First-principles data

## Ti₆Fe₂Co₃Ir (#107)
r²SCAN+rVV10 results
remark: doubtful: it includes the strain energy of another functional's geometry
formation energy referenced to the P4/mmm phases of Ti₃FeIr₂ and Ti₃FeCo₂: -28.15 meV per atom

## Y₂NiGe₃ (#191), neutral Ge on the Ni site, pure-element reservoirs, 24-atom supercell
HSE results
remark: doubtful: it includes the strain energy of another functional's geometry
defect formation enthalpy ΔH_f: 2.17 eV

## SnGeSe₂ (#8), neutral Ge vacancy (site 1 of 4), pure-element reservoirs, 48-atom supercell
HSE results
remark: doubtful: it includes the strain energy of another functional's geometry
defect formation enthalpy ΔH_f: 0.27 eV

## BiSAt (P21/m), neutral S-on-At antisite, 24-atom cell
r²SCAN+D3(BJ) results
mean radial displacement of the defect's first coordination shell (positive outward): -0.183 Å
maximum host-atom displacement: 0.214 Å

## Rb₂KMnF₆ (#87)
r²SCAN results
maximum local spin moment: 3.433 Bohr magnetons

## LaCoBN (P4/nmm), Al substituting for B, 1 in 8
r²SCAN results
D(E) averaged from about 0.4 eV below to about 0.4 eV above E_F: 0.290 states/eV per atom

## Rh₄PtGa₅(101) (#123), slab thickness = 8.6 Å
HSEsol results
D(E) averaged from about 0.2 eV below to about 0.2 eV above E_F: 0.269 states/eV per atom

## filled β-Mn-type Mo₃Ni₂N
r²SCAN+rVV10 results
remark: doubtful: the average over energy may be far from the value at the Fermi level itself, and can even change the other way
D(E) averaged from about 0.4 eV below to about 0.4 eV above E_F: 0.604 states/eV per atom